First-principles data

Crystal  Symmetry  Functional  Result
Sr₂Ge₂Bi  Cmmm  r2SCAN+rVV10  resistivity times mean free path along worst axis 31.5 ×10⁻¹⁶ Ω m²
Na2CuSi4O10  P-1  r2SCAN  elastic constant (C45) -5.3 GPa; elastic constant (C46) 0.6 GPa; elastic constant (C56) 0.6 GPa